Calculated properties

Formula & Case & Functional & min. Mg-Rh interatomic distance, d$_{min}$ [Å] & net Bader charge of the Mg solute atom [e] & Normal expansion relative to the clean grain boundary [Å] \\
\hline
Mg solute at the fcc Rh Σ3 (112)[1$\bar{1}$0] STGB & replacing Rh, 2.83 solute atoms per nm² & r²SCAN & 2.62 & 1.62 & 0.05 \\